DFT results

Crystal	Case	Theory	Remark	Result
low-cristobalite SiO2(101) (single-silanol coverage: 4.9 nm⁻²)	band of the bend of OH bonded to Si (mixed with the Si-O stretch of OH bonded to Si; the higher in wavenumber of 2 such; one mode per cell) at the reacting site after the step O-H* + SiH2I2 → O-SiH2I* + HI, 1.6 nm² cell	DFT (PBEsol)	not checked against measurements; the product may have lower forms	IR intensity per cell with the field normal to the surface 100 km/mol
Si(001)-(2×1) surface terminated with hydrogen except at the reaction site	band of the antisymmetric Si-H stretch of SiH3 bonded to Ge (2 modes per cell) at the reacting site after the step SiH3Cl(g) → SiH3* + Cl* (at the two atoms of one dimer (bare Ge and bare Ge)), 2.4 nm² cell	DFT (PBEsol)	not checked against measurements; the product may have lower forms; rough, from few k-points	IR intensity per cell summed over both in-plane directions 120 km/mol